According to r2SCAN+rVV10, the interface between W(110) and Al2SiO5(001) (andalusite type) (remark: this method failed a lab check: a work of adhesion's change between two substrates) has an interface separation energy of 1.37 J m-2, a work of adhesion W_ad (at most 2γ_metal) of 1.37 J m-2 and a wetting angle of 131 deg.